{"compound": "bare TiN(100) versus amorphous SiO2 with 4.1 OH per nm²", "system": "initial uptake of MoCl5 with no inhibitor, precursor at 10 Pa", "method": "transition-state theory on rev-vdW-DF2//r2SCAN+rVV10 (no better than guessing on published processes)", "remark": "this method missed its lab check on sticking probabilities; first steps on ideal surfaces, not a film's selectivity; one patch of a glass that a learned potential made; the slab has a lower form; this approach missed its lab check on selectivity; uptake on SiO2 may be too low; uptake on TiN(100) may be too high", "log10 of the uptake rate on TiN(100) over that on SiO2 (250 °C)": 2.0, "log10 of the uptake rate on TiN(100) over that on SiO2 (400 °C)": 2.5, "log10 of the uptake rate on TiN(100) over that on SiO2 (550 °C)": 2.8}